We ran TASK on r2SCAN geometries on α-Ga2O3 (R-3c) doped with Nb on 1.56% of the Ga sites (6.5×10²⁰ cm⁻³) (periodic array of neutral dopants, at the undoped r2SCAN lattice, no spin-orbit coupling) (remark: not checked against measurements) and found that its computed mean energy of the majority-spin in-gap impurity band above the valence band maximum is 4.47 eV, its computed offset from the valence band maximum to the bottom of the majority-spin in-gap dopant band is 4.47 eV, its computed in-gap impurity band (IB) upper edge for majority spin (VBM = 0) is 4.47 eV, its occupation of the spin-up (majority) impurity band in the bandgap is 99 %, its Nb contribution to the majority-spin impurity band in the band gap is 81 % and its proportion of the impurity-induced majority-spin gap states on the niobium atom's nearest neighbours is 10 %.

We ran TASK on r2SCAN geometries on Ta-doped rutile GeO2 (P42/mnm) with 2.08% of the Ge sites substituted (7.5×10²⁰ cm⁻³) (periodic array of neutral dopants, at the undoped r2SCAN lattice, no spin-orbit coupling) (remark: not checked against measurements) and found that its computed mean energy of the majority-spin in-gap impurity band above the valence band maximum is 3.39 eV, its computed offset from the valence band maximum to the bottom of the majority-spin in-gap dopant band is 3.38 eV, its computed in-gap impurity band (IB) upper edge for majority spin (VBM = 0) is 3.39 eV, its occupation of the spin-up (majority) impurity band in the bandgap is 96 %, its Ta contribution to the majority-spin impurity band in the band gap is 77 % and its proportion of the impurity-induced majority-spin gap states on the tantalum atom's nearest neighbours is 3 %.

When cubic BN (F-43m) with Cd on 6.25% of the B sites (5.3×10²¹ cm⁻³) (periodic array of neutral dopants, at the undoped r2SCAN lattice, no spin-orbit coupling) is calculated with LAK on r2SCAN geometries (remark: not checked against measurements; its carriers are neither clearly free nor bound; the valence band edge is ill-defined), the computed mean energy of the majority-spin in-gap impurity band above the valence band maximum is 0.35 eV, the computed offset from the valence band maximum to the bottom of the majority-spin in-gap dopant band is 0.16 eV, the computed in-gap impurity band (IB) upper edge for majority spin (VBM = 0) is 0.68 eV, the occupation of the spin-up (majority) impurity band in the bandgap is 100 %, the Cd contribution to the majority-spin impurity band in the band gap is 20 % and the proportion of the impurity-induced majority-spin gap states on the cadmium atom's nearest neighbours is 43 %.

We ran LAK on r2SCAN geometries on GaAs (F-43m) at 6.25% Hf occupancy of the Ga site (1.4×10²¹ Hf atoms per cm³) (periodic array of neutral dopants, at the undoped r2SCAN lattice, no spin-orbit coupling) (remark: not checked against measurements) and found that its computed mean energy of the majority-spin in-gap impurity band above the valence band maximum is 1.61 eV, its computed offset from the valence band maximum to the bottom of the majority-spin in-gap dopant band is 1.38 eV, its computed in-gap impurity band (IB) upper edge for majority spin (VBM = 0) is 1.74 eV, its occupation of the spin-up (majority) impurity band in the bandgap is 70 %, its Hf contribution to the majority-spin impurity band in the band gap is 62 % and its proportion of the impurity-induced majority-spin gap states on the hafnium atom's nearest neighbours is 5 %.

When tin-doped InAs (F-43m) with a dopant concentration of 2.8×10²⁰ atoms/cm³ (1.56% of the arsenic replaced) (periodic array of neutral dopants, at the undoped r2SCAN+rVV10 lattice, no spin-orbit coupling) is calculated with LAK on r2SCAN geometries (remark: not checked against measurements; its carriers are neither clearly free nor bound; the valence band edge is ill-defined), the computed mean energy of the majority-spin in-gap impurity band above the valence band maximum is 0.08 eV, the computed offset from the valence band maximum to the bottom of the majority-spin in-gap dopant band is 0.03 eV, the computed in-gap impurity band (IB) upper edge for majority spin (VBM = 0) is 0.16 eV, the occupation of the spin-up (majority) impurity band in the bandgap is 79 %, the Sn contribution to the majority-spin impurity band in the band gap is 16 % and the proportion of the impurity-induced majority-spin gap states on the tin atom's nearest neighbours is 14 %.

When 2H-MoTe2 (P63/mmc) substitutionally doped with rhenium to 4.1×10²⁰ cm⁻³ (3.12% of the molybdenum sites) (bulk layered crystal, periodic array of neutral dopants, at the undoped r2SCAN+rVV10 lattice, site symmetry mm2, no spin-orbit coupling) is calculated with LAK on r2SCAN+rVV10 geometries (remark: not checked against measurements; another form is close in energy, and other methods may prefer it), the computed mean energy of the majority-spin in-gap impurity band above the valence band maximum is 0.41 eV, the computed offset from the valence band maximum to the bottom of the majority-spin in-gap dopant band is 0.37 eV, the computed in-gap impurity band (IB) upper edge for majority spin (VBM = 0) is 0.47 eV, the occupation of the spin-up (majority) impurity band in the bandgap is 100 %, the Re contribution to the majority-spin impurity band in the band gap is 21 % and the proportion of the impurity-induced majority-spin gap states on the rhenium atom's nearest neighbours is 10 %.

When Si (Fd-3m) with Cd on 0.781% of the Si sites (3.9×10²⁰ cm⁻³) (periodic array of neutral dopants, at the undoped r2SCAN lattice, no spin-orbit coupling) is calculated with LAK on r2SCAN geometries (remark: not checked against measurements; its carriers are neither clearly free nor bound; the valence band edge is ill-defined), the computed mean energy of the majority-spin in-gap impurity band above the valence band maximum is 0.11 eV, the computed offset from the valence band maximum to the bottom of the majority-spin in-gap dopant band is 0.05 eV, the computed in-gap impurity band (IB) upper edge for majority spin (VBM = 0) is 0.24 eV, the occupation of the spin-up (majority) impurity band in the bandgap is 99 %, the Cd contribution to the majority-spin impurity band in the band gap is 14 % and the proportion of the impurity-induced majority-spin gap states on the cadmium atom's nearest neighbours is 24 %.

When Zn-doped 3C-SiC (F-43m) with 3.12% of the Si sites substituted (1.5×10²¹ cm⁻³) (periodic array of neutral dopants, at the undoped r2SCAN lattice, no spin-orbit coupling) is calculated with LAK on r2SCAN geometries (remark: not checked against measurements; its carriers are neither clearly free nor bound; the valence band edge is ill-defined), the computed mean energy of the majority-spin in-gap impurity band above the valence band maximum is 0.08 eV, the computed offset from the valence band maximum to the bottom of the majority-spin in-gap dopant band is -0.06 eV, the computed in-gap impurity band (IB) upper edge for majority spin (VBM = 0) is 0.20 eV, the occupation of the spin-up (majority) impurity band in the bandgap is 100 %, the Zn contribution to the majority-spin impurity band in the band gap is 11 % and the proportion of the impurity-induced majority-spin gap states on the zinc atom's nearest neighbours is 29 %.

When Zn2SnO4 (P4122) with Ce on 12.5% of the Zn sites (3.1×10²¹ cm⁻³) (periodic array of neutral dopants, site beside 4 O, at the undoped r2SCAN lattice, no spin-orbit coupling) is calculated with HSE06 on r2SCAN geometries (remark: not checked against measurements), the computed mean energy of the majority-spin in-gap impurity band above the valence band maximum is 2.59 eV, the computed offset from the valence band maximum to the bottom of the majority-spin in-gap dopant band is 2.58 eV, the computed in-gap impurity band (IB) upper edge for majority spin (VBM = 0) is 2.60 eV, the occupation of the spin-up (majority) impurity band in the bandgap is 100 %, the Ce contribution to the majority-spin impurity band in the band gap is 99 % and the proportion of the impurity-induced majority-spin gap states on the cerium atom's nearest neighbours is 1 %.

When Zn2SnO4 (P4122) with W on 12.5% of the Zn sites (3.1×10²¹ cm⁻³) (periodic array of neutral dopants, site beside 6 O, at the undoped r2SCAN lattice, site symmetry 2, no spin-orbit coupling) is calculated with HSE06 on r2SCAN geometries (remark: not checked against measurements; the valence band edge is ill-defined), the computed mean energy of the majority-spin in-gap impurity band above the valence band maximum is 2.64 eV, the computed offset from the valence band maximum to the bottom of the majority-spin in-gap dopant band is 2.37 eV, the computed in-gap impurity band (IB) upper edge for majority spin (VBM = 0) is 2.79 eV, the occupation of the spin-up (majority) impurity band in the bandgap is 100 %, the W contribution to the majority-spin impurity band in the band gap is 78 % and the proportion of the impurity-induced majority-spin gap states on the tungsten atom's nearest neighbours is 11 %.